Calculated properties

crystal & space group & case & functional & density of states within about 0.4 eV of the Fermi level [states/eV per atom] \\
\hline
Al$_{4}$NiPt$_{2}$Ru & I4/mmm, No. 139 & substitutional Au on the Ni site, 1 in 4 & r²SCAN & 0.315 \\